DFT-PBEsol gives a neutral Ta-on-Co antisite in TiTaFeCo (F-43m) (32-atom cell, from the pure elements) a formation energy of 1.05 eV.
DFT-PBEsol gives Se on the Cl site (site 1 of 2) in CaHCl2 (P-1, #2) (1 in every 20 substituted) a computed widest gap near the Fermi level of 3.921 eV and a computed gap between filled and empty levels of 0.466 eV.